- cubic Zn2Si (Fm-3m, no. 225), -2% (001) biaxial strain: PBEsol lowest zone-center optical phonon frequency (negative if imaginary) 131.5 cm-1
- tetragonal ZnAlBS4 (I-4, no. 82): LDA lowest zone-center optical phonon frequency (negative if imaginary) 123.7 cm-1
- CaMgAsO4F (C2/c), at 4 GPa: PBEsol lowest zone-center optical phonon frequency (negative if imaginary) 45.55 cm-1, relative permittivity ε_r (electronic contribution, averaged over directions) 3.057, n_∞ (orientational average) 1.748; vs expt.: CaMgAsO4F (tilasite, C2/c) at ambient pressure: refractive index = 1.66 (single crystal, at 589 nm, single listed index)
- rhombohedral Ti2GeC (R3m, no. 160): r2SCAN lowest zone-center optical phonon frequency (negative if imaginary) 119.7 cm-1